Computed values

Task: estimate the HSE06 on r2SCAN geometries result for a Zn atom (bonded to 4 O; to 5 O without the defect; 2.32 Å from the defect) at an O vacancy (charge 0; the missing O was bonded to 1 In, 1 Ga and 2 Zn; nearest metals Zn at 1.7 Å, Ga at 1.8 Å, Zn at 2.3 Å, In at 2.4 Å and Zn at 2.9 Å) in amorphous InGaZnO4 (cooled at 3 K/ps) (remark: such values missed their lab check; a learned potential made the glass).
Answer: ⁶⁷Zn quadrupole coupling constant (C_Q) 20.5 MHz